First-principles data

(-111) crystal plane of beta-phase ZrF4, as a surface, reaction Zr(acac)3* + F* → Zr vacancy + ZrF(acac)3(g) at a top Zr atom (originally bonded to 6 F), surface unit cell of 1.80 nm² by RPBE//r2SCAN+rVV10 (remark: not checked against measurements) -> energy change on desorption of the etch product -0.52 eV
F-covered amorphous Al2O3 (7.2 F atoms/nm²), reaction AlCl* + 2 F* → Al vacancy + AlF2Cl(g) at a top Al atom (originally bonded to 2 O and 2 F), surface unit cell of 1.11 nm² by ωB97M-V//r2SCAN+rVV10 (remark: not checked against measurements; one patch of a glass that a learned potential made; the surface is metastable, as it has a lower form) -> energy change on desorption of the etch product 3.16 eV
fivefold-coordinated site on the α-AlF3 (01-12) surface, reaction Al(en)* + 3 F* → Al vacancy + AlF3(en)(g) (en = ethylenediamine) at a top Al atom (originally bonded to 5 F), surface unit cell of 1.92 nm² by ωB97M-V//r2SCAN+rVV10 (remark: not checked against measurements) -> energy change on desorption of the etch product 6.64 eV
fluorinated monoclinic HfO2(-111), with 18.3 F per nm², reaction Hf(acnac)* + 3 F* → Hf vacancy + HfF3(acnac)(g) (acnac = 4-iminopent-2-en-2-olate) at a top Hf atom (originally bonded to already come out onto the surface, 6.3 Å from its site, and has 6 F), in a rebuilt form of the surface, 1.31 nm² cell by ωB97M-V//r2SCAN+rVV10 (remark: not checked against measurements; the surface has many rebuilt forms, and lower ones may exist; the surface is metastable, as it has a lower form) -> energy change on desorption of the etch product 3.59 eV